Calculated properties

- Ba$_3$CaCo$_2$N$_2$Na$_2$ [Fmmm]: AM05 (remark: doubtful: it includes the strain energy of another functional's geometry) formation energy referenced to the P4/mmm phases of Ba$_2$CoNaN and Ca$_2$CoNaN 28.19 meV/atom